{"compound": "wurtzite AlN", "space_group": "P63mc", "system": "Ga on Al's site next to a vacancy of N, charge +2, spin 1/2, about Cs symmetry, nucleus: N with 3 Al at 1.88 to 1.91 Å and 1 Ga at 1.90 Å, 1.9 Å from the atom with the most spin", "method": "r2SCAN on HSE06 geometries", "quadrupole coupling eQVzz/h of ¹⁴N [MHz]": 1.52, "net spin on the atom (in its Voronoi cell) [electrons]": 0.049}